Simulation summary

RPBE ΔSCF on r2SCAN+rVV10 geometries gives a C atom (in C2H5Zn; bonded to 2 H, C and Zn) of the adsorbed product of the step ZnEt2 → ZnEt* + Et* on Cu(110) (clean surface) (coverage 0.93 per nm²) (remark: its lab check passed, but had no case like this; the product may have lower forms) a core-level C 1s binding energy (from the Fermi level, calibrated to one measured line) of 283.09 eV. r2SCAN ΔSCF on r2SCAN+rVV10 geometries gives a C atom (bonded to H, 2 C and Ru; one of 7 alike) of intact adsorbed Ru(EtCp)2 on fluorinated m-HfO2(001) with 7.6 bridging F/nm² (coverage 0.95 per nm²) (remark: its lab check passed, but had no case like this; one of several forms of this termination; the surface is metastable, as it has a lower form) a core-level C 1s binding energy (from the vacuum level of the adsorbate-free surface, calibrated to one measured line) of 289.93 eV. r2SCAN ΔSCF on r2SCAN+rVV10 geometries predicts that a C atom (bonded to 2 H, O and C; one of 4 alike) of intact adsorbed Hf(OEt)4 on amorphous SiO2 with a surface Si-CH3 density of 4.1 nm⁻² (coverage 0.34 per nm²) (remark: its lab check passed, but had no case like this; one small patch, and a learned potential made the glass) has a core-level C 1s binding energy (from the vacuum level of the adsorbate-free surface, calibrated to one measured line) of 290.92 eV. r2SCAN ΔSCF on r2SCAN+rVV10 geometries predicts that a C atom (bonded to 3 H and N; one of 4 alike) of intact adsorbed W(NtBu)2(NMe2)2 on amorphous Al2O3 with a surface OH density of 7.2 nm⁻² (coverage 0.45 per nm²) (remark: its lab check passed, but had no case like this; one small patch, and a learned potential made the glass; the surface is metastable, as it has a lower form; at best metastable, as a reacted form is lower) has a core-level C 1s binding energy (from the vacuum level of the adsorbate-free surface, calibrated to one measured line) of 290.00 eV. PBEsol ΔSCF on r2SCAN+rVV10 geometries predicts that a C atom (in CH3O; bonded to 3 H and O) of the adsorbed product of the step MeOH → OMe* + H* (MeOH dissociates at a bond to H) on bare wurtzite ZnO(10-10) surface (coverage 0.75 per nm²) (remark: the product may have lower forms) has a core-level C 1s binding energy (from the vacuum level of the adsorbate-free surface, calibrated to one measured line) of 290.79 eV. RPBE ΔSCF on r2SCAN+rVV10 geometries gives a C atom (bonded to O and Co) of intact adsorbed Co(CO)3(NO) on bare Ru(0001) (coverage 0.99 per nm²) (remark: its lab check passed, but had no case like this; partly dissociated, with a bond stretched by over 18%) a core-level C 1s binding energy (from the Fermi level, calibrated to one measured line) of 285.67 eV. r2SCAN ΔSCF on r2SCAN+rVV10 geometries predicts that a C atom (bonded to O and W, and to O of the surface) of intact adsorbed W(CO)6 on clean monoclinic ZrO2(-111) surface (coverage 0.75 per nm²) (remark: its lab check passed, but had no case like this; less sure, as electrons probably drifted into a level that the hole pulls down) has a core-level C 1s binding energy (from the vacuum level of the adsorbate-free surface, calibrated to one measured line) of 292.06 eV. RPBE ΔSCF on r2SCAN+rVV10 geometries gives a C atom (bonded to 3 H and C; one of 3 alike) of intact adsorbed tBuNH2 on pristine NiSi(010) in the Pnma setting with b as the smallest lattice parameter (coverage 0.89 per nm²) (remark: its lab check passed, but had no case like this; the thin slab distorts; the surface is metastable, as it has a lower form) a core-level C 1s binding energy (from the Fermi level, calibrated to one measured line) of 285.13 eV. PBEsol ΔSCF on r2SCAN+rVV10 geometries predicts that a C atom (in CH3; bonded to 3 H, and to Si of the surface; one of 2 alike) of reacted GaMe3 (split into CH3Ga (on N) and 2 × CH3 (on Si)) on bare β-Si3N4(10-10) (coverage 0.76 per nm²) (remark: its lab check passed, but had no case like this; other products may be lower) has a core-level C 1s binding energy (from the vacuum level of the adsorbate-free surface, calibrated to one measured line) of 290.27 eV.